Computed values

Calculations on TlMn3S5 (P-1) with r²SCAN yield a nearest neighbours (Mn–S) of 2.32 Å and a nearest neighbours (Tl–S) of 3.10 Å.

With r2SCAN+rVV10, we obtain for InGaSe3 (Cmc21) a nearest neighbours (Ga–Se) of 2.37 Å and a nearest neighbours (In–Se) of 2.68 Å.

Calculations on CaHf2Ir3 (P4/mmm) with r²SCAN yield a nearest neighbours (Hf–Ir) of 2.70 Å and a nearest neighbours (Ca–Ir) of 3.12 Å.

Calculations on Fe2AuAl3 (P4/mmm) with r²SCAN yield a nearest neighbours (Fe–Al) of 2.46 Å and a nearest neighbours (Au–Al) of 2.76 Å.

With r²SCAN, we obtain for Zr2TiN3 (I4/mmm) a nearest neighbours (Zr–N) of 2.16 Å and a nearest neighbours (Ti–N) of 2.22 Å.

Calculations on Ba2TaAs3 (Cmce) with r2SCAN+rVV10 yield a nearest neighbours (Ta–As) of 2.41 Å and a nearest neighbours (Ba–As) of 3.25 Å.

Calculations on moëloite (Pb6Sb6S17) with r²SCAN yield a nearest neighbours (S–S) of 2.08 Å, a nearest neighbours (Sb–S) of 2.42 Å and a nearest neighbours (Pb–S) of 2.82 Å.

With r²SCAN, we obtain for Ca4MnN4 (Pnma) a nearest neighbours (Mn–N) of 1.66 Å and a nearest neighbours (Ca–N) of 2.27 Å.

With r²SCAN, we obtain for CaMg3Al8 (P3m1) a nearest neighbours (Al–Al) of 2.67 Å, a nearest neighbours (Mg–Al) of 3.11 Å and a nearest neighbours (Ca–Al) of 3.20 Å.

Calculations on LaMn2Si2B (P4/mmm) with r²SCAN yield a nearest neighbours (Mn–B) of 2.06 Å, a nearest neighbours (Si–Si) of 2.52 Å and a nearest neighbours (La–B) of 2.76 Å.

Calculations on AcH2I3 (C2/m) with r2SCAN+rVV10 yield a nearest neighbours (H–H) of 0.75 Å and a nearest neighbours (Ac–I) of 3.28 Å.

With r2SCAN+rVV10, we obtain for Cs4PdP2S8 (P-1) a nearest neighbours (P–S) of 2.00 Å, a nearest neighbours (Pd–S) of 2.34 Å and a nearest neighbours (Cs–S) of 3.46 Å.